Calculated properties

* LiBa2RuO6 (lithium barium ruthenium oxide) [Fm-3m, No. 225], (110) slab, 5.6 Å film: DFT (r2SCAN) average distance from each atom to its closest neighbor 2.022 Å, slab thickness between the outermost nuclei 5.109 Å, minimum interatomic distance 1.758 Å
* Ca2GdO3 [C2/m], Y substituting for Gd, 1 in 4: DFT (r2SCAN) DOS within ~0.4 eV of E_F 0.185 states/eV per atom, spin polarisation near the Fermi level -5.30 %, total spin moment per cell 7.229 Bohr magnetons, largest local magnetic moment (spin contribution) 7.042 Bohr magnetons